Computed values

formula, space group, theory, cohesive energy E_coh from ACFDT-RPA [eV per atom]
HfZrO4, P21, the RPA on formation and cohesion (on r2SCAN's orbitals), 7.40